First-principles data

Q: What does r2SCAN+rVV10 give for a neutral Ti-on-Ni antisite in Ti$_{2}$WNi in Fm-3m (32-atom cell, from the pure elements)?
A: The formation energy is 0.8 eV.

Task: estimate the OFR2 result for BaSbO3 in C2/m (remark: doubtful).
Answer: hole mass (harmonic mean over directions) 0.606 m_e

Q: What does r2SCAN give for CrTiSiN(11-20) surface in R3m (5.8 Å film)?
A: The mean distance to the nearest neighbour is 2.096 Å, the distance between the film's outermost nuclei is 4.370 Å and the shortest distance between two atoms is 1.931 Å.

Task: estimate the rSCAN result for a neutral Hf-on-Al antisite (12-fold site) in HfCoAl$_{5}$ in P4/mmm (28-atom cell, from the pure elements) (remark: doubtful: it includes the strain energy of another functional's geometry).
Answer: formation energy 0.9 eV

Task: estimate the B1WC result for Cd$_{3}$Zn$_{2}$S$_{2}$Se$_{3}$ in R3m.
Answer: calculated widest gap near the Fermi level 1.515 eV and calculated gap between filled and empty levels 1.515 eV

Q: What does vdW-DF-C09 give for Cd$_{2}$Zn$_{4}$S$_{2}$TeSe$_{3}$ in Cm?
A: The formation energy is -0.6 eV/atom.

Q: What does PBEsol give for a neutral Zr-on-Au antisite in ZrAuGa2 in P4/mmm (32-atom cell)?
A: The density of states within about 0.4 eV of the Fermi level is 0.383 states/eV per atom.

Task: estimate the PBEsol result for HfO$_{2}$(110) surface in C2/m (8.9 Å film).
Answer: calculated band gap 4.5 eV
Measurements on bulk HfO2 (phase not stated) find a band gap of 5.5 eV.

Q: What does PBEsol give for Mn$_{2}$AgAl$_{3}$(101) surface in P4/mmm (10.7 Å film)?
A: The surface energy is 1.8 J/m2.

Q: What does PBEsol give for Ca$_{2}$LuSbO$_{6}$ in R-3?
A: The elastic Debye temperature is 505.6 K.

Q: What does PBEsol give for HfZr$_{3}$In$_{4}$N$_{8}$ in I4mm?
A: The density of states within about 0.4 eV of the Fermi level is 0.190 states/eV per atom and the energy of mixing from HfInN2 and ZrInN2 in the P4/nmm structure is -0.778 meV/atom.

Task: estimate the PBEsol result for TiVMoCo(110) surface in P4mm (10.6 Å film).
Answer: surface energy 2.5 J/m2

Q: What does PBEsol give for CaPtPdIn(110) surface in F-43m (4.7 Å film)?
A: The surface energy is 0.7 J/m2.

Q: What does r2SCAN give for the (100) surface of Nb8Co in I4/mmm (19.2 Å film)?
A: The density of states within about 0.2 eV of the Fermi level is 1.025 states/eV per atom.

Task: estimate the HSE06 result for ZnCdMnNbO$_{6}$ in P1.
Answer: transverse speed of sound in a polycrystal 3.367 km/s and elastic Debye temperature 498.2 K

Q: What does PBEsol give for the (010) surface of Pd2SnP in Pnma (9.2 Å film)?
A: The surface energy is 1.1 J/m2.